{"formula": "SiH₂F₂ adsorbed on the Mo(321) surface", "xc": "rev-vdW-DF2", "remark": "some starts fell apart, so it may be short-lived", "ΔE_ZPE,ads [eV]": -0.07, "net Bader charge of the adsorbate [e]": -0.72, "ΔΦ_ads at an area of 1.11 nm² per adsorbate [eV]": 0.35, "highest harmonic vibrational frequency of the adsorbate [cm-1]": 1514}
{"formula": "dmbd adsorbed on Ru(10-15)", "case": "dmbd: 2,3-dimethylbutadiene", "xc": "rev-vdW-DF2", "ΔE_ZPE,ads [eV]": -0.03, "net Bader charge of the adsorbate [e]": -0.37, "ΔΦ_ads at an area of 1.35 nm² per adsorbate [eV]": -0.50, "highest harmonic vibrational frequency of the adsorbate [cm-1]": 3075}